{"formula": "a-In-Ge-O (In:Ge = 5:1) containing an H_i defect", "case": "averaged over sites", "xc": "r2SCAN + transition-state theory", "remark": "a learned potential made the glass; not checked against measurements", "log10 proton hopping rate [s⁻¹], lowest-Ea jump to a neighboring O, charge +1, 100 °C": 6.1, "log10 proton hopping rate [s⁻¹], lowest-Ea jump to a neighboring O, charge +1, 250 °C": 8.0}